Crystal; Space group; Functional; Remark; Highest optical phonon frequency at Γ [1/cm]
Cd4LaY; F-43m, #216; GGA-PBEsol; without LO-TO splitting; 181
TaAlRu4; F-43m, #216; MACE-MPA-0 (machine-learned potential); without LO-TO splitting; 278